DFT results

Ga3O3N (Pm) by r²SCAN shifted to the HSE06 gap → index of refraction along a at a wavelength of 589 nm 1.90, refractive index at 589 nm normal to the ab plane 1.92, refractive index along the b axis at 589 nm 1.93
Sr3PtSn2 (Pnma) by r2SCAN → avg. Bader charge (Sr) 1.34 e, avg. Bader charge (Pt) -1.54 e, avg. Bader charge (Sn) -1.25 e